Computed values

Ga2Al4N5As [Cm] / r2SCAN / electronic DOS in a window of about ±0.4 eV centered on the Fermi energy: 0.030 states/eV per atom